Calculated properties

compound  symmetry  theory  energy above hull [meV/atom]  cohesive energy [eV/atom]  density [g/cm³]
C<sub>14</sub>H<sub>9</sub>BrN<sub>4</sub>O  C2/m, #12  r2SCAN+rVV10  325  5.23  1.76